DFT results

Formula  Symmetry  Case  Theory  Volume [Å³/atom]
Hf3ZrO8  R-3m  at 5 GPa  DFT-r2SCAN  10.5
CoMgRuZr  #216  -  DFT-PBEsol  15.0
C₂₆H₁₂F₆P₂S₄  #2  -  PET-MAD-S 1.6+D3(BJ) (machine-learned potential)  11.9
IrScSi₃  #107  -  DFT-PBEsol  16.1
Ga₂Os  #70  -  PET-MAD-S 1.6 (machine-learned potential)  14.1
FIrSe  #156  -  PET-MAD-S 1.6+D3(BJ) (machine-learned potential)  16.7
Au₄W  #166  -  DFT-r2SCAN  17.1
HgSnSr₂  #123  P4/mmm order with 67% unlike pairs  PET-OMAD-S (machine-learned potential)  31.1
Ag₂AuPdSn₂  #129  -  PET-OMat-S (machine-learned potential)  20.1
Cs2NaRhF6  Fm-3m  -  DFT-r2SCAN  16.6
Al₅As₃PSb  #44  -  DFT-r2SCAN  23.6
CaLa₂O₆Zr  #146  -  DFT-HSE06  15.0
CuNi₂Sb  #123  -  DFT-PBEsol  12.9
Ca2Al2O5  Ima2  -  DFT-r2SCAN  11.3
As₂CaCo₂  #139  -  DFT-r2SCAN  16.2
Al₂Pd  #225  -  DFT-r2SCAN  17.1
Al₂Fe₃Ti  #123  -  EAM (force field)  13.8
Al₂GeMnO₆  #146  -  DFT-r2SCAN  9.3
Co₂Ge₄Ni₂Ti₃Zr  #6  -  DFT-HSE06  14.0
La₂MgSn₂Zn  #71  -  DFT-r2SCAN  27.7
C₄H₉PO₄Se  #7  at 2 GPa  HSE06+D3  10.0
Nb₈Pb  #139  -  DFT-PBEsol  18.2
Cu₄O₆SnZr  #8  -  MACE-MPA-0 (machine-learned potential)  13.1
BiLa₄S₇  #115  at 1 GPa  DFT (LDA)  22.3